Calculated properties

Task: estimate the HSE06+BSE result for Sr2SCl2 [P-3m1] (on the lattice of Ca2SCl2).
Answer: binding energy of the first direct exciton 0.857 eV, lowest bright exciton energy 4.041 eV and 589 nm refractive index with excitonic contributions included 2.038

Q: What does HSE06+BSE give for Y2GeMoO8 [I-4, #82]?
A: The binding energy of the first direct exciton is 1.090 eV, the lowest bright exciton energy is 3.078 eV and the 589 nm refractive index with excitonic contributions included is 2.130.

Q: What does HSE06+BSE give for TiCaO3 [R-3, #148] (at the lattice parameters of CaZrO3)?
A: The binding energy of the first direct exciton is 1.116 eV, the lowest bright exciton energy is 4.015 eV and the 589 nm refractive index with excitonic contributions included is 2.198.
As measured, unstrained TiCaO3 (perovskite, Pnma) has a refractive index of 2.34 (natural mineral).

Task: estimate the HSE06+BSE result for Na4H2O2BrCl [Pm, #6].
Answer: binding energy of the first direct exciton 0.832 eV, lowest bright exciton energy 4.193 eV and 589 nm refractive index with excitonic contributions included 1.773